Computed values

α-quartz SiO2 [P3221], interstitial Pt, net spin 1 μB at charge -1 and 0 μB at charge -2, in a metastable form at charge -2
functional: DD-r2SCAN
remark: one charge is never the lowest (negative U); such barriers missed their lab check, and real ones can be far lower
classical electron trapping barrier from configuration-coordinate potential energy curves, defect charge -1 before capture: 0.03 eV
Eb (Marcus), electron capture, q = -1: 0.06 eV

4H-SiC [P63mc], interstitial Ir, net spin 1 μB at charge +2 and 0 μB at charge +1, in a metastable form at charge +2
functional: DFT-HSE06
remark: one charge is never the lowest (negative U); such barriers missed their lab check, and real ones can be far lower
classical hole-capture energy barrier from the crossing of the configuration-coordinate curves, initial charge +1: 0.01 eV
hole capture barrier from Marcus theory (initial charge state +1): 0.01 eV

baddeleyite-type HfO2, As_O, 3-fold Hf-coordinated O site, mean distance 2.08 Å, total magnetic moment 0 μB for q = +1 and 1 μB for q = 0
functional: HISS
remark: it has rearranged away from the named sites; a lower electronic state was found; one charge is never the lowest (negative U); the host also self-traps holes; such barriers missed their lab check, and real ones can be far lower
classical hole-capture energy barrier from the crossing of the configuration-coordinate curves, initial charge 0: 2.43 eV
hole capture barrier from Marcus theory (initial charge state 0): 0.71 eV

diamond cubic Si [Fd-3m], S on Si's site next to interstitial C, net spin 1 μB at charge +1 and 0 μB at charge 0
functional: HISS
remark: the same atoms are lower as another defect; such barriers missed their lab check, and real ones can be far lower
classical electron trapping barrier from configuration-coordinate potential energy curves, defect charge +1 before capture: 1.48 eV
Eb (Marcus), electron capture, q = +1: 1.46 eV
classical hole-capture energy barrier from the crossing of the configuration-coordinate curves, initial charge 0: 0.10 eV
hole capture barrier from Marcus theory (initial charge state 0): 0.08 eV

beta-Si3N4, Zn_Si, net spin moment: 1 μB for charge +1, 2 μB for charge 0
functional: HISS
remark: the spin is unsure; a lower electronic state was found; one vibration describes it poorly; the carrier changes its orbital on the way; from an extrapolated curve; such barriers missed their lab check, and real ones can be far lower
classical hole-capture energy barrier from the crossing of the configuration-coordinate curves, initial charge 0: 0.61 eV

zincite (ZnO), K replacing Zn, net spin 1 μB at charge 0 and 0 μB at charge -1
functional: HISS
remark: such barriers missed their lab check, and real ones can be far lower
classical electron trapping barrier from configuration-coordinate potential energy curves, defect charge 0 before capture: 0.42 eV
Eb (Marcus), electron capture, q = 0: 0.63 eV
classical hole-capture energy barrier from the crossing of the configuration-coordinate curves, initial charge -1: 0.00 eV
hole capture barrier from Marcus theory (initial charge state -1): 0.01 eV

InGaZnO4 [P2/m, #10], V_Ga–V_O, ordered cations, at the O site with nearest neighbours 2 Ga + 2 Zn (d_avg = 1.99 Å), spin moment 1 μB in the 0 charge state and 0 μB in the -1 charge state
functional: DD-r2SCAN
remark: from an extrapolated curve; such barriers missed their lab check, and real ones can be far lower
classical hole-capture energy barrier from the crossing of the configuration-coordinate curves, initial charge -1: 0.23 eV

monoclinic ZrO2, V_Zr, spin-polarized, total moment 0 μB at charge state -2 and 1 μB at charge state -3, not the lowest-energy structure but a metastable one at charge state -2
functional: DD-r2SCAN
remark: one charge is never the lowest (negative U); a lower electronic state was found; one vibration describes it poorly; the carrier changes its orbital on the way; the host also self-traps holes; such barriers missed their lab check, and real ones can be far lower
classical hole-capture energy barrier from the crossing of the configuration-coordinate curves, initial charge -3: 0.12 eV
hole capture barrier from Marcus theory (initial charge state -3): 0.15 eV

wurtzite GaN [P63mc], B on Ga's site, net spin 1 μB at charge +1 and 0 μB at charge 0
functional: HISS
remark: from an extrapolated curve; such barriers missed their lab check, and real ones can be far lower
classical hole-capture energy barrier from the crossing of the configuration-coordinate curves, initial charge 0: 0.35 eV
hole capture barrier from Marcus theory (initial charge state 0): 0.15 eV

cubic In2O3, Mo_In, 6-coordinate In site, mean In–O bond length 2.19 Å, spin-only moments 1 μB (charge +2) and 2 μB (charge +1), charge +2 in a higher-lying local minimum
functional: HISS
remark: the host also self-traps holes; from an extrapolated curve; such barriers missed their lab check, and real ones can be far lower
classical hole-capture energy barrier from the crossing of the configuration-coordinate curves, initial charge +1: 0.53 eV

Ge, Au_Ge, net spin moment: 0 μB for charge +1, 1 μB for charge 0
functional: HISS
remark: the spin is unsure; from an extrapolated curve; such barriers missed their lab check, and real ones can be far lower
classical hole-capture energy barrier from the crossing of the configuration-coordinate curves, initial charge 0: 0.02 eV

GaAs, Ti_Ga, net spin moment: 1 μB for charge 0, 2 μB for charge -1
functional: DFT-HSE06
remark: such barriers missed their lab check, and real ones can be far lower
classical electron trapping barrier from configuration-coordinate potential energy curves, defect charge 0 before capture: 0.03 eV
Eb (Marcus), electron capture, q = 0: 0.03 eV

zinc-blende Si0.5Ge0.5, Co_Si, atomically ordered alloy, net magnetization 1 μB/cell (q = 0), 2 μB/cell (q = -1)
functional: DFT-HSE06
remark: may be a broken-symmetry spin state; the carrier changes its orbital on the way; from an extrapolated curve; such barriers missed their lab check, and real ones can be far lower
classical electron trapping barrier from configuration-coordinate potential energy curves, defect charge 0 before capture: 1.63 eV

β-Ga2O3, As_O, 3-coordinate O site, mean O–Ga bond length 1.87 Å, spin-only moments 0 μB (charge +1) and 1 μB (charge 0), charge 0 in a higher-lying local minimum
functional: DD-r2SCAN
remark: one charge is never the lowest (negative U); from an extrapolated curve; such barriers missed their lab check, and real ones can be far lower
classical electron trapping barrier from configuration-coordinate potential energy curves, defect charge +1 before capture: 0.08 eV
Eb (Marcus), electron capture, q = +1: 0.05 eV

zinc-blende ZnS [F-43m, #216], Sn_Zn, net spin moment: 0 μB for charge +2, 1 μB for charge +1
functional: DFT-r2SCAN
remark: from an extrapolated curve; such barriers missed their lab check, and real ones can be far lower
classical electron trapping barrier from configuration-coordinate potential energy curves, defect charge +2 before capture: 0.43 eV

cubic diamond (C), Fe_C, net spin moment: 0 μB for charge 0, 1 μB for charge -1
functional: DD-r2SCAN
remark: from an extrapolated curve; such barriers missed their lab check, and real ones can be far lower
classical electron trapping barrier from configuration-coordinate potential energy curves, defect charge 0 before capture: 1.47 eV